Formula  Symmetry  Theory  Result
ScWReO8  P3m1  r²SCAN + SOC  spin splitting ΔEVB 0.00 meV; conduction-band spin splitting 0.00 meV
Rb3LaAs2O6  P-3m1  r²SCAN + SOC  spin splitting ΔEVB 0.00 meV; valence-band spin-splitting strength αv 0.00 eV Å; conduction-band spin splitting 0.00 meV; k-linear conduction-band spin-splitting coefficient 0.00 eV Å
monoclinic NaMg3(HAsO4)2(AsO4)  C2/c  r²SCAN + SOC  spin splitting ΔEVB 0.00 meV; valence-band spin-splitting strength αv 0.00 eV Å; conduction-band spin splitting 0.00 meV; k-linear conduction-band spin-splitting coefficient 0.00 eV Å
WAs2O8  C2/m  r²SCAN + SOC  spin splitting ΔEVB 0.00 meV; valence-band spin-splitting strength αv 0.00 eV Å; conduction-band spin splitting 0.00 meV; k-linear conduction-band spin-splitting coefficient 0.00 eV Å
orthorhombic Ca2NbWN5  Cmc2_1  r²SCAN + SOC  spin splitting ΔEVB 5 meV; conduction-band spin splitting 38 meV
SrTiO3  R-3  r²SCAN + SOC  spin splitting ΔEVB 0.00 meV; valence-band spin-splitting strength αv 0.00 eV Å; conduction-band spin splitting 0.00 meV; k-linear conduction-band spin-splitting coefficient 0.00 eV Å
orthorhombic Sr2CaAs2  Ibam  r²SCAN + SOC  spin splitting ΔEVB 0.00 meV; valence-band spin-splitting strength αv 0.00 eV Å; conduction-band spin splitting 0.00 meV; k-linear conduction-band spin-splitting coefficient 0.00 eV Å
rhombohedral CaLaAsS  R3m  r²SCAN + SOC  spin splitting ΔEVB 0.00 meV; conduction-band spin splitting 0.00 meV; k-linear conduction-band spin-splitting coefficient 0.13 eV Å
rhombohedral BiCd2PaO6  R3  r²SCAN + SOC  spin splitting ΔEVB 23 meV; valence-band spin-splitting strength αv 0.24 eV Å; conduction-band spin splitting 36 meV
monoclinic AgAuO2  C2/m  r²SCAN + SOC  spin splitting ΔEVB 0.00 meV; valence-band spin-splitting strength αv 0.00 eV Å; conduction-band spin splitting 0.00 meV; k-linear conduction-band spin-splitting coefficient 0.00 eV Å
RbPaNb2O8  P-3m1  r²SCAN + SOC  spin splitting ΔEVB 0.00 meV; valence-band spin-splitting strength αv 0.00 eV Å; conduction-band spin splitting 0.00 meV; k-linear conduction-band spin-splitting coefficient 0.00 eV Å
orthorhombic KLiAg2Cl4  I222  r²SCAN + SOC  spin splitting ΔEVB 0.00 meV; valence-band spin-splitting strength αv 0.07 eV Å; conduction-band spin splitting 0.00 meV
monoclinic K2AgAuCl6  C2/m  r²SCAN + SOC  spin splitting ΔEVB 0.00 meV; valence-band spin-splitting strength αv 0.00 eV Å; conduction-band spin splitting 0.00 meV; k-linear conduction-band spin-splitting coefficient 0.00 eV Å
antifluorite rubidium selenide  Fm-3m  r²SCAN + SOC  spin splitting ΔEVB 0.00 meV; valence-band spin-splitting strength αv 0.00 eV Å; conduction-band spin splitting 0.00 meV; k-linear conduction-band spin-splitting coefficient 0.00 eV Å
rhombohedral RbZn2(BO3)Cl2  R32  r²SCAN + SOC  spin splitting ΔEVB 0.00 meV; conduction-band spin splitting 0.00 meV
triclinic C12H13Br2N3Pd  P-1  r²SCAN + SOC  spin splitting ΔEVB 0.00 meV; valence-band spin-splitting strength αv 0.00 eV Å; conduction-band spin splitting 0.00 meV; k-linear conduction-band spin-splitting coefficient 0.00 eV Å